Computed values

compound; symmetry; theory; remark; highest zone-center phonon frequency [cm⁻¹]
Ta4MoCr; P4/mmm, tetragonal; DFT-PBEsol; without LO-TO splitting; 246
Ca2Pd3Sb; P6_3/mmc, hexagonal; PET-OMat-S (machine-learned potential); without LO-TO splitting; 209
CaTaGe; P4/nmm; PET-OMat-S (machine-learned potential); without LO-TO splitting; 209
La6Co2Ni; P-31m, trigonal; DFT-PBEsol; without LO-TO splitting; 162
Au4Cu4Ge; I4/mmm, tetragonal; DFT-PBEsol; without LO-TO splitting; 187
Pd6Cu2Ge; C2/m, monoclinic; PET-OMat-S (machine-learned potential); without LO-TO splitting; 220
MgAuZn2; I-4m2; AM05; without LO-TO splitting; 307
AgCuAl3; P-3m1; DFT-PBEsol; without LO-TO splitting; 336
MgLa2HfO6; R-3, rhombohedral; DFT-PBEsol; without LO-TO splitting; 707
ZrSnSSe3; Pm; SevenNet-0+D3(BJ) (machine-learned potential); without LO-TO splitting; 291
NiTi2O5; Cmcm; SevenNet-l3i5 (machine-learned potential); without LO-TO splitting; 740
Ca3Mg4; I4/mmm, tetragonal; SevenNet-l3i5 (machine-learned potential); without LO-TO splitting; 198
TiNb2C; P63/mmc; DFT-PBEsol; without LO-TO splitting; 631
NiAuSn6; C2/m, monoclinic; MACE-MPA-0 (machine-learned potential); without LO-TO splitting; 229
ordered ZrS1.75Se0.25; Cm, monoclinic; rVV10; without LO-TO splitting; 312
Ru2PtGa3; P4/mmm, tetragonal; PET-OMAD-S (machine-learned potential); without LO-TO splitting; 232
CaTlSCl; R3m, rhombohedral; optB88-vdW; without LO-TO splitting; 257
TiPdAu2; Pmmn; PET-OMat-S (machine-learned potential); without LO-TO splitting; 202
Ti5Co7; P-3m1, trigonal; DFT-r2SCAN; "doubtful; without LO-TO splitting"; 348
CaMnRuSi2; I-4m2, tetragonal; PET-OMat-S (machine-learned potential); without LO-TO splitting; 366
IrSF; P3m1, trigonal; SevenNet-l3i5+D3(BJ) (machine-learned potential); without LO-TO splitting; 429
Sc6SiSe5; C2/m, monoclinic; DFT-PBEsol; without LO-TO splitting; 376
BeZnGe2As4; I-42m, tetragonal; PET-MAD-S 1.6 (machine-learned potential); without LO-TO splitting; 517
TiMn2Pt3; Cmmm, orthorhombic; DFT-PBEsol; "not the ground state; without LO-TO splitting"; 288
KAuCl2; P6_3/mmc, hexagonal; PET-OMAD-S (machine-learned potential); without LO-TO splitting; 358
BaAu2InSn; I-4m2, tetragonal; PET-OMat-S (machine-learned potential); without LO-TO splitting; 131
Ti3Ru2Au; P4/mmm; PET-OMat-S (machine-learned potential); without LO-TO splitting; 308
La2Rh2Ga; Cmce, orthorhombic; DFT-PBEsol; without LO-TO splitting; 243
BaCrO4; I4_1/amd, tetragonal; PET-OMAD-S (machine-learned potential); without LO-TO splitting; 897
SrMgAu5; I-4m2, tetragonal; PET-OMAD-S (machine-learned potential); without LO-TO splitting; 289
Ca4SnP; P4/mmm, tetragonal; DFT-PBEsol; without LO-TO splitting; 210
Y3Co2Zn; P4/mmm, tetragonal; PET-OMat-S (machine-learned potential); without LO-TO splitting; 182